compound & space group & functional & calculated band gap [eV] \\
\hline
La2MnZn3Ge4 & P-4m2 & DFT (r2SCAN) & 0.00 \\